Crystal, Case, Theory, Remark, Result
"thermal ALD of MoSi2 on Mo/Si-terminated tetragonal MoSi2(110) from MoH2Cp2, then Si2Cl6, then H2", "doses: 10 Pa for 2 s then 100 Pa for 10 s then 100 Pa for 10 s, with 5 s purges", a mean-field microkinetic model on r2SCAN+rVV10//rev-vdW-DF2 (worse than guessing on published processes), "this model missed its lab check; the precursor already loosens a ligand as it lands; the model has no sink for the precursor's carbon, so any that stays limits growth; some by-products' volatility is assumed; no growth of MoSi2; that may be false, as this functional puts deposition too far uphill", net Mo growth per cycle (100 °C) 0.00 atoms/nm²; net Si growth per cycle (100 °C) 0.00 atoms/nm²
"Mo5Si3 thermal ALD with alternating Mo(C6H6)2 and SiH3Cl pulses, Mo(C6H6)2 first, on Si-terminated Mo5Si3(110)", "doses: 10 Pa for 2 s then 100 Pa for 10 s, with 5 s purges", a mean-field microkinetic model on r2SCAN+rVV10//rev-vdW-DF2 (worse than guessing on published processes), "this model missed its lab check; the model has no sink for the precursor's carbon, so any that stays limits growth; no growth of Mo5Si3, with solid SiC favoured; that may be false, as this functional puts deposition too far uphill", net Mo growth per cycle (400 °C) 0.00 atoms/nm²; net Si growth per cycle (400 °C) 0.00 atoms/nm²
thermal ALD cycle MoBr4 / purge / (CH3)2NNH2 / purge for Mo on Mo(110), "doses: 10 Pa for 2 s then 100 Pa for 10 s, with 5 s purges", a mean-field microkinetic model on r2SCAN+rVV10//rev-vdW-DF2 (worse than guessing on published processes), "this model missed its lab check; no growth of Mo, with solid MoBr2 favoured; that may be false, as this functional puts deposition too far uphill", net Mo growth per cycle (300 °C) 0.00 atoms/nm²